Simulation summary

Mn2Cu4GaAl (space group P4/mmm)
functional: DFT (r2SCAN)
net moment: 0.96 μB/atom

Mn3 S2 Se1 (space group Immm)
functional: hybrid DFT (HSE06)
net moment: 0.00 μB/atom

CsAuHg (space group Imm2)
functional: DFT (PBE)
net moment: 0.00 μB/atom

Cs2 F6 K1 Ti1 (space group Fm-3m)
functional: DFT (r2SCAN)
remark: the magnetic order is undecided
net moment: 0.10 μB/atom

K3 P1 (space group P63/mmc)
functional: hybrid DFT (HSE06)
net moment: 0.00 μB/atom

Cu2 La4 O4 Se3 (space group R-3m)
functional: r2SCAN+rVV10
net moment: 0.00 μB/atom

Ag1 Cs1 F6 (space group R-3m)
functional: DFT (r2SCAN)
net moment: 0.00 μB/atom

Cs3 Nb4 S8 (space group P-6)
functional: DFT (r2SCAN)
net moment: 0.00 μB/atom

EuBrCl (space group P4/nmm)
functional: r2SCAN+rVV10
net moment: 2.33 μB/atom

LiMnAsO4 (space group Pnma)
functional: r2SCAN+U
net moment: 0.00 μB/atom

Cr1 Na2 Se2 (space group C2/m)
functional: DFT (r2SCAN)
net moment: 0.00 μB/atom

Zr2MnOs (space group Fm-3m)
functional: DFT (r2SCAN)
net moment: 0.64 μB/atom

(C2H6O)(Cl2) (space group C2/c)
functional: r2SCAN+D4
net moment: 0.00 μB/atom

Al1 Ce3 Cl3 (space group Pm-3m)
functional: DFT (r2SCAN)
net moment: 0.16 μB/atom

N1 Te1 Ti3 (space group Cmcm)
functional: DFT (r2SCAN)
net moment: 0.06 μB/atom

Cs6 Cu4 O9 (space group Cm)
functional: DFT (r2SCAN)
net moment: 0.00 μB/atom

half-Heusler TiIrSb (space group F-43m)
functional: DFT (r2SCAN)
net moment: 0.00 μB/atom

OsVF8 (space group P2/c)
functional: r2SCAN+U
remark: the magnetic order is undecided
net moment: 0.00 μB/atom

KFeSe2 (space group P21/c)
functional: DFT (r2SCAN)
net moment: 0.00 μB/atom

H1 O2 V1 (space group Pnma)
functional: r2SCAN+U
net moment: 0.50 μB/atom

B1 Ca1 Ir2 (space group P6222)
functional: DFT (PBE)
net moment: 0.00 μB/atom

B32 NaTl
functional: DFT (r2SCAN)
net moment: 0.00 μB/atom

Ir1 La1 Se3 (space group Pnma)
functional: DFT (r2SCAN)
net moment: 0.00 μB/atom

NaLiAl2Se4 (space group Amm2)
functional: HSEsol
net moment: 0.00 μB/atom